Simulation summary

Calculations on a Rb2CuBr2Cl2(110) slab (Cmce, #64) (top layer Cl, then Br, from the bulk band edges) with HSE06 yield a conduction band minimum below the vacuum level of 4.79 eV.

Calculations on a DyMn2O5(100) slab (Pbam, #55) (top layer O, then O and Dy, from the bulk band edges) with r2SCAN+U (remark: 4f levels left out) yield a conduction band minimum below the vacuum level of 4.03 eV.

With HSE06, we obtain for the (010) surface of CdSb2 (Pna21) (ending in Sb over Cd, from the bulk band edges) a conduction band minimum below the vacuum level of 4.12 eV.

With HSE06, we obtain for a La3MnGaS7(10-10) slab (P63, #173) (top layer S, then S and La, from the bulk band edges) a conduction band minimum below the vacuum level of 3.24 eV.

Calculations on an ilmenite-type ZnMnO3(0001) slab (top layer Zn, then 3 O, from the bulk band edges) with HSE06 yield a conduction band minimum below the vacuum level of 3.94 eV.

Calculations on a Ca2PtO4(110) slab (Pbam, #55) (top layer Ca, then O, from the bulk band edges) with r2SCAN yield a conduction band minimum below the vacuum level of 1.69 eV.

Calculations on a SrCu2GeS4(10-10) slab (P3221, #154) (top layer S, then Ge, from the bulk band edges) with r2SCAN yield a conduction band minimum below the vacuum level of 3.40 eV.

Calculations on the (10-11) surface of Mg2CdO3 (P-3m1) (ending in half a plane of O over Mg, O and Mg, from the bulk band edges) with r2SCAN yield a conduction band minimum below the vacuum level of 3.10 eV.

Calculations on the (311) surface of DyPtSb (F-43m) (ending in half a plane of Pt over Sb, from the bulk band edges) with HSE06 (remark: 4f levels left out) yield a conduction band minimum below the vacuum level of 3.59 eV.

With r2SCAN+rVV10, we obtain for an Ag2CdSiTe2Se2(001) slab (C2, #5) (top layer half a layer of Cd, then Te, from the bulk band edges) a conduction band minimum below the vacuum level of 4.52 eV.

Calculations on the (110) surface of reidite (ZrSiO4) (I41/a) (ending in 2 O over ZrSi, from the bulk band edges) with HSE06 yield a conduction band minimum below the vacuum level of 2.59 eV.

With HSE06, we obtain for a BaAl4O7(010) slab (Pnma, #62) (top layer BaO, then Al, from the bulk band edges) a conduction band minimum below the vacuum level of 0.78 eV.

Calculations on a Zn3BeS4(110) slab (I-42m, #121) (top layer ZnBeS2, then S, from the bulk band edges) with r2SCAN yield a conduction band minimum below the vacuum level of 3.11 eV.

With r2SCAN, we obtain for a Cu3PO4(10-12) slab (P-3m1, #164) (top layer 2 O (out of Cu2O2), then Cu, P, half a layer of O, 2 Cu (out of Cu2O2) and O, from the bulk band edges) a conduction band minimum below the vacuum level of 4.65 eV.

With r2SCAN+U, we obtain for a VB2O4(110) slab (C2/c, #15) (top layer O, then B, from the bulk band edges) a conduction band minimum below the vacuum level of 1.61 eV.

With r2SCAN+rVV10, we obtain for a Bi3InSn2Se8(20-1) slab (C2/m, #12) (top layer half a layer of Bi, then Sn, from the bulk band edges) a conduction band minimum below the vacuum level of 4.20 eV.

Calculations on an ilmenite-type NiMnO3(01-12) slab (top layer O, then O and Ni, from the bulk band edges) with r2SCAN+U yield a conduction band minimum below the vacuum level of 4.49 eV.

With r2SCAN+U, we obtain for a Rb2CoF4(001) slab (I4/mmm, #139) (top layer RbF, then CoF2, from the bulk band edges) a conduction band minimum below the vacuum level of 0.43 eV.

With HSE06, we obtain for the (010) surface of Fe2GeO5 (P-1) (ending in Fe2O4 over FeGe2O4, from the bulk band edges) a conduction band minimum below the vacuum level of 4.20 eV.

With r2SCAN, we obtain for the (312) surface of V4Co5Sb5 (I-4) (ending in V4Co3Sb4 over CoSb, from the bulk band edges) a conduction band minimum below the vacuum level of 3.93 eV.

Calculations on the (100) surface plane of InOF-1 (C16H8In2O10) (top layer H (out of In2H), then half a layer of H2O4, 2 O, 2 In (out of In2H) and 2 C, from the bulk band edges) with r2SCAN+rVV10 yield a conduction band minimum below the vacuum level of 3.01 eV.

Calculations on a SnTe(001) slab (Pnma, #62) (top layer Sn, then Te, from the bulk band edges) with r2SCAN+rVV10 yield a conduction band minimum below the vacuum level of 4.02 eV. As measured, SnTe (Fm-3m) has an electron affinity of 4.2 eV (8e+20 carriers per cm³, from Al-Al2O3-SnTe junction, tunnelling).

Calculations on a Ca2Zr7O16(01-12) slab (R-3, #148) (top layer O, then O, O, Zr and Ca, from the bulk band edges) with r2SCAN yield a conduction band minimum below the vacuum level of 2.93 eV.

With HSE06, we obtain for a BiCuO3(100) slab (Pnma, #62) (top layer Bi, then 2 O, from the bulk band edges) a conduction band minimum below the vacuum level of 2.97 eV.